Q: What does r²SCAN give for Cs2CdSnTeSe3 in Cm (on the lattice of Cs2ZnSnTeSe3)?
A: The calculated smallest valence-to-conduction band gap at the same k-point is 2.199 eV.

Task: estimate the DD-PBE0 result for C<sub>4</sub>H<sub>10</sub>S in P1.
Answer: calculated smallest valence-to-conduction band gap at the same k-point 7.214 eV

Task: estimate the M06-SX result for Bi2Ge3O9 in P63/m (+1.5% biaxial strain in the (0001) plane).
Answer: calculated smallest valence-to-conduction band gap at the same k-point 4.938 eV

Q: What does WC give for Ba<sub>2</sub>SeH<sub>2</sub> in I4/mmm (+1.6% [100] uniaxial strain, lateral dimensions fixed)?
A: The calculated smallest valence-to-conduction band gap at the same k-point is 1.907 eV.

Task: estimate the HSE result for GaLiRb<sub>2</sub>F<sub>6</sub> in Fm-3m (in the K<sub>2</sub>LiGaF<sub>6</sub> lattice).
Answer: calculated smallest valence-to-conduction band gap at the same k-point 9.115 eV

Q: What does GLLB-SC give for HgPdCs<sub>2</sub>Br<sub>6</sub> in I4/mmm (-2% [100] uniaxial strain)?
A: The calculated smallest valence-to-conduction band gap at the same k-point is 2.707 eV.

Q: What does LDA give for C6H11I3N2O in P21/c (at 2 GPa)?
A: The calculated smallest valence-to-conduction band gap at the same k-point is 1.824 eV.

Task: estimate the MS0 result for AlNaSiS<sub>4</sub> in I-4.
Answer: calculated smallest valence-to-conduction band gap at the same k-point 4.802 eV